Task: estimate the vdW-DF3-opt2 result for Nb4AuZnC2 [P-6m2].
Answer: density of states within about 0.2 eV of the Fermi level 0.521 states/eV per atom

Task: estimate the PBEsol result for Pd5Mg [Cmmm].
Answer: density of states within about 0.2 eV of the Fermi level 1.044 states/eV per atom, shear modulus (Hill average) 59.41 GPa, Young's modulus (Hill average) 159.5 GPa, Poisson's ratio (Hill average) 0.342, longitudinal speed of sound in a polycrystal 4.867 km/s and transverse speed of sound in a polycrystal 2.385 km/s

Q: What does optPBE-vdW give for Cr2Co [Fd-3m]?
A: The density of states within about 0.2 eV of the Fermi level is 1.122 states/eV per atom.

Q: What does HSE06 give for In3SbSe2 [I4/mmm]?
A: The density of states within about 0.2 eV of the Fermi level is 0.270 states/eV per atom, the shear modulus (Hill average) is 24.81 GPa, the Young's modulus (Hill average) is 64.60 GPa, the elastic constant C11 is 81.38 GPa, the elastic constant C12 is 43.90 GPa and the elastic constant C13 is 27.28 GPa.

Task: estimate the r²SCAN result for SrNiGe3 [I4mm].
Answer: density of states within about 0.2 eV of the Fermi level 0.326 states/eV per atom

Task: estimate the r²SCAN result for Mg2NiCu3 [R-3m] (fixed Mg2IrCu3 cell).
Answer: density of states within about 0.2 eV of the Fermi level 0.316 states/eV per atom, Drude plasma energy (mean over directions) 4.959 eV, Drude plasma energy (in the basal plane) 5.596 eV, Drude plasma energy (along c) 3.338 eV, resistivity times mean free path, ρλ (mean over directions) 14.21 10⁻¹⁶ Ω m² and resistivity times mean free path, ρλ (in the basal plane) 11.53 10⁻¹⁶ Ω m²

Task: estimate the TM result for BaTi2N3 [Immm] (on the lattice of CaTi2N3).
Answer: density of states within about 0.2 eV of the Fermi level 0.280 states/eV per atom

Task: estimate the HISS result for MgRuGa [Pmmm] (+0.8% equibiaxial strain in (100)).
Answer: density of states within about 0.2 eV of the Fermi level 0.298 states/eV per atom, mean Fermi velocity 7.718 10⁵ m/s, energy relative to the unstrained cell 1.405 meV/atom and mean in-plane stress, positive in tension 1.512 GPa

Q: What does WC give for La2PtPdP2 [P-6m2] (+2% equibiaxial strain in (0001))?
A: The density of states within about 0.2 eV of the Fermi level is 0.287 states/eV per atom.

Task: estimate the HSE06 result for YTiAu2Ge2 [P3m1].
Answer: density of states within about 0.2 eV of the Fermi level 0.209 states/eV per atom, spin polarisation near the Fermi level 71.97 % and largest spin moment on one atom 0.988 μB

Task: estimate the OFR2 result for MgCu2Zn3 [P6/mmm].
Answer: density of states within about 0.2 eV of the Fermi level 0.271 states/eV per atom

Task: estimate the r²SCAN+SOC result for TaTiPd2 [P4mm].
Answer: density of states within about 0.2 eV of the Fermi level 0.445 states/eV per atom and mean Fermi velocity 4.210 10⁵ m/s

Task: estimate the HSE06 result for Pb3ZnSTe3 [R3m] (on the lattice of Hg3ZnSTe3).
Answer: density of states within about 0.2 eV of the Fermi level 0.069 states/eV per atom

Q: What does PBEsol give for NbW [Cmmm] (pressurized to 7.5 GPa)?
A: The density of states within about 0.2 eV of the Fermi level is 0.564 states/eV per atom, the mean Fermi velocity is 8.181 10⁵ m/s, the Drude plasma energy (mean over directions) is 8.436 eV and the resistivity times mean free path, ρλ (mean over directions) is 6.521 10⁻¹⁶ Ω m².

Q: What does r²SCAN give for BaRh2Sb [R-3m]?
A: The density of states within about 0.2 eV of the Fermi level is 0.403 states/eV per atom, the mean Fermi velocity is 4.308 10⁵ m/s, the Drude plasma energy (mean over directions) is 3.497 eV, the Drude plasma energy (in the basal plane) is 4.153 eV, the Drude plasma energy (along c) is 1.478 eV and the resistivity times mean free path, ρλ (mean over directions) is 22.83 10⁻¹⁶ Ω m².

Task: estimate the r²SCAN result for Cu2IrHg [P4/mmm].
Answer: density of states within about 0.2 eV of the Fermi level 0.536 states/eV per atom and mean Fermi velocity 4.650 10⁵ m/s

Task: estimate the HISS result for TiMoAl [P6_3/mmc] (fixed TiNbAl cell).
Answer: density of states within about 0.2 eV of the Fermi level 0.370 states/eV per atom

Q: What does r²SCAN+SOC give for RuSi2Al6 [P-62m] (fixed RuGa2Al6 cell) (remark: doubtful)?
A: The density of states within about 0.2 eV of the Fermi level is 0.367 states/eV per atom.

Q: What does LDA give for TaMoS3Te [P3m1] (-1% equibiaxial strain in (0001))?
A: The density of states within about 0.2 eV of the Fermi level is 0.841 states/eV per atom and the largest spin moment on one atom is 0.000 μB.

Task: estimate the r²SCAN+SOC result for Ge4AsP3 [I4mm] (pressurized to 6 GPa).
Answer: density of states within about 0.2 eV of the Fermi level 0.183 states/eV per atom

Q: What does HSE06 give for NbCuAg [P63/mmc]?
A: The density of states within about 0.2 eV of the Fermi level is 0.302 states/eV per atom.

Q: What does r²SCAN+D3(BJ) give for NbRh [P2/m] (at 12 GPa)?
A: The density of states within about 0.2 eV of the Fermi level is 0.893 states/eV per atom.

Task: estimate the optB86b-vdW result for AuGeSb [P3m1] (fixed AuGeAs cell).
Answer: density of states within about 0.2 eV of the Fermi level 0.390 states/eV per atom and mean Fermi velocity 11.95 10⁵ m/s

Task: estimate the PBEsol result for Ti2Pt2NiCuAl2 [P-4m2] (pressurized to 2.5 GPa).
Answer: density of states within about 0.2 eV of the Fermi level 0.637 states/eV per atom